First-principles data

1. triclinic ZrS₂Br₂ (space group P-1): PET-OMAD-S+D3(BJ) (machine-learned potential) mean atomic volume 23.7 Å^3/atom